First-principles data

Q: What does rVV10 give for Mo3WTe8 (space group Imm2, No. 44) (remark: without LO-TO splitting)?
A: The maximum zone-center phonon frequency (no LO-TO splitting) is 271 cm^-1.

Q: What does DFT-LDA give for PbGePAs (space group R3m, No. 160)?
A: The mean atomic volume is 27.9 Å³ per atom.

Task: estimate the GGA-PBE result for Ga2In2Sb3P (space group R3m, No. 160) ((0001) biaxial strain, ε = +1%).
Answer: perpendicular strain ε_⊥ along the (0001) normal -0.493 %

Task: estimate the GGA-PBE result for CSi3 (space group R3m, No. 160).
Answer: density of states at the Fermi level 0.171 states/eV per atom and mean Fermi velocity ⟨v_F⟩ 6.773 10⁵ m/s

Task: estimate the GGA-PBEsol result for GeSi2 (space group P-3m1, No. 164).
Answer: cell parameter a 3.894 Å, cell parameter along the c axis 9.521 Å, crystal density 3.422 g/cm3, ⟨d_NN⟩ 2.362 Å, shortest bond length from Si to its first coordination sphere 2.349 Å and maximum distance from Si to its first-shell neighbors 2.388 Å

Task: estimate the AM05 result for ZnMg3SeTe3 (space group R3m, No. 160).
Answer: electron band mass 0.16 m_0

Q: What does GGA-PBEsol give for NbHfN2 (space group P-6m2, No. 187)?
A: The E_form is -1.57 eV atom⁻¹.

Task: estimate the MACE-MPA-0+D3(BJ) (machine-learned potential) result for SiTeO4 (space group Cmmm).
Answer: wavenumber of the lowest-lying optical phonon at the Brillouin zone centre (negative if imaginary) 34.90 cm^-1

Task: estimate the GGA-PBEsol result for Ga2Fe3Mn3 (space group Amm2, No. 38) ((010) biaxial strain, ε = -3%).
Answer: total magnetic moment per atom 1.43 μ_B/atom

Task: estimate the GGA-PBEsol result for Co3Mn5 (space group Im-3m, No. 229) (remark: doubtful).
Answer: electronic density of states near the Fermi level (within about 0.2 eV) 0.765 states/eV per atom, spin polarization P close to the Fermi level 59.88 % and maximum atom-resolved spin moment 2.706 μ_B

Task: estimate the GGA-PBEsol result for MnAl2 (space group Fm-3m, No. 225).
Answer: C12 65.60 GPa, C44 33.77 GPa, maximum atom-resolved spin moment 2.647 μ_B, VRH Poisson's ratio 0.337, aggregate compressional wave velocity V_P 5.829 km/s and S-wave velocity of the polycrystalline material 2.888 km/s

Q: What does GGA-PBEsol give for InAl2GaO6 (space group R3, No. 146) (shear strain of +0.75% between the [1-100] and [0001] directions) (remark: doubtful)?
A: The hole effective mass (harmonic mean over directions) is 1.829 m_0.

Q: What does HSE06@PBE give for SrCaO4 (space group I422, No. 97) (+1.5% [001] uniaxial strain)?
A: The computed direct band gap is 5.042 eV.

Q: What does PBE+D3(BJ) give for Zr2S3Se (space group P-3m1, No. 164)?
A: The crystal density is 4.459 g/cm3, the ⟨d_NN⟩ is 2.594 Å, the cell parameter a is 3.573 Å, the cell parameter along the c axis is 24.09 Å and the mean Zr-site bond distance (CN = 6) is 2.607 Å.

Task: estimate the GGA-PBE result for ZrHf (space group P-6m2, No. 187) (4.5 GPa).
Answer: mean atomic volume 22.0 Å³ per atom

Task: estimate the MACE-MPA-0 (machine-learned potential) result for TiSi2O6 (space group C2, No. 5).
Answer: E_form -3.03 eV atom⁻¹

Task: estimate the PBE+D3(BJ) result for Mo2S3Se (space group P3m1, No. 156) (-2% [0001] uniaxial strain).
Answer: cell parameter a 3.182 Å, cell parameter along the c axis 11.99 Å, crystal density 5.797 g/cm3, ⟨d_NN⟩ 2.419 Å, shortest bond length from Mo to its first coordination sphere 2.395 Å and maximum distance from Mo to its first-shell neighbors 2.516 Å

Q: What does GLLB-SC give for titanium dioxide (TiO2) (space group P42/nmc, No. 137) (at the lattice parameters of HfO2)?
A: The hole effective mass (harmonic mean over directions) is 1.271 m_0.
Experiment gives unstrained TiO2 (anatase, I41/amd) a hole mass of 0.8 m_e (298 K).

Q: What does r2SCAN meta-GGA give for NaFeNbO4 (space group P4322)?
A: The total magnetic moment per atom is 0.00 μ_B/atom.

Task: estimate the GGA-PBEsol result for Ba2SbNbTe6 (space group P-3m1) (at 2 GPa).
Answer: mean atomic volume 31.5 Å³ per atom

Task: estimate the GGA-PBE result for PbBiO2Cl (space group Cmcm) (+2.25% shear strain between [010] and [001]).
Answer: ⟨d_NN⟩ 2.495 Å, shortest bond length from Bi to its first coordination sphere 2.244 Å and maximum distance from Bi to its first-shell neighbors 2.250 Å

Q: What does r2SCAN meta-GGA give for Ga4Al4P7Sb (space group Pm) (remark: doubtful)?
A: The electron band mass is 0.33 m_0.

Q: What does PET-OMat-S (machine-learned potential) give for LaInPb (space group I41md)?
A: The mean atomic volume is 32.4 Å³ per atom.

Q: What does PET-OMat-S (machine-learned potential) give for A15 Ta3Ge (space group Pm-3n)?
A: The aggregate compressional wave velocity V_P is 4.284 km/s, the S-wave velocity of the polycrystalline material is 2.134 km/s and the Debye temperature from elastic constants is 275.1 K.

Q: What does WC give for orthorhombic sodium hydroxide (-0.5% [100] uniaxial strain)?
A: The electron band mass is 0.49 m_0.

Task: estimate the vdW-DF result for AlBAs2 (space group Cmm2, No. 35) (remark: doubtful: it relaxed to a cell whose proportions differ from the given one's by over 8%).
Answer: mean atomic volume 26.0 Å³ per atom

Q: What does PW91 give for SnSi3Ge4 (space group Amm2, No. 38) (1 GPa)?
A: The computed band-gap energy is 0.00 eV.

Task: estimate the GGA-PBE result for HZO (HfZrO4) (space group P-4m2, No. 115) ((001)-plane biaxial strain: -2.25%, cell clamped out of plane) (remark: without LO-TO splitting).
Answer: maximum zone-center phonon frequency (no LO-TO splitting) 689 cm^-1

Task: estimate the MACE-MPA-0 (machine-learned potential) result for Cu3Pt2Co3 (space group P4mm, No. 99) (shear strain of +5.4% between the [001] and [110] directions).
Answer: strain-induced change in total energy 11.78 meV atom⁻¹ and τ_shear 5.486 GPa

Task: estimate the GGA-PBEsol result for MgNa2Se2 (space group Ibam, No. 72).
Answer: cell parameter a 7.015 Å, unit-cell parameter b 11.33 Å, cell parameter along the c axis 6.301 Å, crystal density 3.026 g/cm3, ⟨d_NN⟩ 2.684 Å and shortest bond length from Se to its first coordination sphere 2.567 Å

Q: What does GGA-PBE give for Zr3Mo2AlN6 (space group P3m1) (+3% uniaxial strain along [0001], other dimensions held)?
A: The electronic density of states near the Fermi level (within about 0.4 eV) is 0.352 states/eV per atom.

Task: estimate the SevenNet-l3i5+D3(BJ) (machine-learned potential) result for 2H-tungsten diselenide (-1% [1-100] uniaxial strain).
Answer: strain-induced change in total energy 0.755 meV atom⁻¹ and uniaxial stress σ (positive in tension) -1.210 GPa